DFT results

According to PBEsol0, AlGaSSe$_{2}$ (P4$_{3}$) (remark: doubtful: it includes the strain energy of another functional's geometry) has an energy relative to the Pmm2 order of 2.300 meV/atom.

According to rSCAN, V$_{3}$GaC (vanadium gallium carbide) (Cmcm) (at 6 GPa) has a density of states within about 0.2 eV of the Fermi level of 0.555 states/eV per atom.

According to MACE-MPA-0 (machine-learned potential), Nb$_{3}$Mo$_{2}$Cu intermetallic (Cmmm) has a lowest optical phonon at the zone centre (negative if imaginary) of 84.43 cm⁻¹.

According to HSE, ScAuTe2 (R-3m) (on the lattice of ScInTe2) has a computed band gap of 0.00 eV.

At the SCAN+rVV10 level, HfZrTi$_{2}$S$_{4}$Se$_{4}$ (C2/m) (at 3 GPa) shows a volume of 20.8 Å³ per atom.

According to GGA-PBEsol, YHfCoGe2 (I-4m2) has an energy of formation of -0.61 eV per atom.

According to PET-OMAD-S (machine-learned potential), La$_{2}$PtAs$_{2}$ (lanthanum platinum arsenide) (P6$_{3}$/mmc) (+3% biaxial strain in the (0001) plane, other dimensions held) has an energy relative to the unstrained cell of 29.43 meV/atom and a mean in-plane stress, positive in tension of 6.023 GPa.

At the GGA-PBEsol level, Sr$_{2}$IrAl$_{2}$ intermetallic (C2/m) shows a volume of 25.8 Å³ per atom.